Computed values

[DFT-r2SCAN] Ca6MoWO12 (R-3): mixing enthalpy with respect to R-3 Ca3MoO6 and R-3 Ca3WO6 = 1.041 meV per atom